With MACE-MPA-0 (machine-learned potential), we obtain for Al₃N₈Sc₃Y₂ (#8) a ΔE_f of -1.45 eV atom⁻¹. Calculations on Br₂I₂PbSn (#6) with r2SCAN (remark: doubtful: it includes the strain energy of another functional's geometry) yield a ΔE_f of -0.93 eV atom⁻¹. With PBEsol, we obtain for AlAs₄B₄N (#160) a ΔE_f of -0.25 eV atom⁻¹. Calculations on Lu₂N₃Y (#71) with optB88-vdW yield a ΔE_f of -2.10 eV atom⁻¹.